DFT results

## TiGa6 [P63/mmc], neutral Ti_Ga (site 1 of 2), 28-atom cell
DFT (r2SCAN) results
mean outward NN displacement Δr around the defect: -0.005 Å
maximum host-atom displacement: 0.147 Å

## PdAu6 [P4/mmm], neutral Pd_i, 28-atom cell
DFT (r2SCAN) results
maximum host-atom displacement: 0.050 Å

## ScZn3InO6 [R3m], neutral v_O (site 4 of 6), 33-atom cell
DFT (r2SCAN) results
mean outward NN displacement Δr around the defect: -0.054 Å
maximum host-atom displacement: 0.074 Å

## Ag4Sn(101) surface [I4/m], 10.6 Å film
hybrid DFT (HSE06) results
calculated VBM–CBM gap: 0.00 eV

## Ag2Cu3 [P4/nmm], (001) surface, 16.4 Å film
hybrid DFT (HSE06) results
remark: doubtful
electron work function: 4.11 eV

## LaCu2Bi2S2O4 [C2/m]
DFT (LDA) results
near-Fermi-level density of states (DOS, window half-width ≈ 0.4 eV): 0.366 states/eV per atom

## Hf2Co12Si7 [P-6], Ir substituting for Co (4-fold site), 1 in 24
DFT (r2SCAN) results
lattice parameter along the a axis: 8.989 Å
c lattice constant: 3.551 Å
mean dopant–neighbour distance over the 4 closest atoms: 2.343 Å
volume change per atom: 1.186 %

## La2Ag3Zn4In [P-4m2], neutral In_Ag (5-fold site), 30-atom cell, from the pure elements
vdW-DF results
remark: doubtful: it includes the strain energy of another functional's geometry
E_f: -0.03 eV

## Cd3Zn2S3Se2(100) surface [Imm2], 4.0 Å film
hybrid DFT (HSE06) results
ionisation energy: 6.24 eV

## VN (vanadium mononitride) [I41md]
hybrid DFT (HSE06) results
calculated minimum direct band gap: 0.621 eV

## Ca2LaYGa4Ge4 [C2/m]
HISS results
near-Fermi-level density of states (DOS, window half-width ≈ 0.4 eV): 0.276 states/eV per atom

## W3Mo3RuIr [R3], Cu substituting for Ir, 1 in 4
DFT (r2SCAN) results
lattice parameter along the a axis: 7.023 Å
c lattice constant: 8.593 Å
mean dopant–neighbour distance over the 12 closest atoms: 2.737 Å
volume change per atom: -0.542 %

## CrPd3Au [C2/c]
HSEsol results
remark: not the ground state
near-Fermi-level density of states (DOS, window half-width ≈ 0.2 eV): 0.324 states/eV per atom
DOS spin polarization near E_F: 12.34 %
maximum spin magnetic moment on a single atom: 3.697 Bohr magnetons

## In4AlP4Sb(11-20) surface [Cm], 6.3 Å film
r2SCAN+D3(BJ) results
ionisation energy: 5.25 eV

## orthorhombic NiGe [Pnma]
r2SCAN+rVV10 results
near-Fermi-level density of states (DOS, window half-width ≈ 0.4 eV): 0.305 states/eV per atom

## Zr4N4BrClI2 [Fmm2]
DFT (LDA) results
remark: doubtful: it includes the strain energy of another functional's geometry
ΔH_f: -2.19 eV atom⁻¹

## zircon-type scandium vanadate [I41/amd], Re_Sc, 1 in 6
DFT (r2SCAN) results
net spin magnetization integrated over the cell: 2 Bohr magnetons

## HfZr5In6 [Immm], Sc_Zr (site 3 of 3), 1 in 15
hybrid DFT (HSE06) results
remark: doubtful: it includes the strain energy of another functional's geometry
energy of substitution: -0.05 eV

## TaCo3Al2 [P4/mmm]
WC results
calculated VBM–CBM gap: 0.00 eV

## TaAlCu4 [F-43m]
DFT (PBEsol) results
ΔH_f: 0.05 eV atom⁻¹

## RbNaZnS2 [C2/c]
hybrid DFT (HSE06) results
ΔH_f: -1.14 eV atom⁻¹

## Ca2GeP2(100) surface [Cmc21], 3.8 Å film
hybrid DFT (HSE06) results
calculated minimum direct band gap: 1.454 eV

## Ag6Au2Al [Immm]
EAM (force field) results
cell volume per atom: 16.8 A^3/atom

## InAl6Sb7 [R3m]
r2SCAN+rVV10+SOC results
remark: doubtful: it includes the strain energy of another functional's geometry
ΔH_f: -0.22 eV atom⁻¹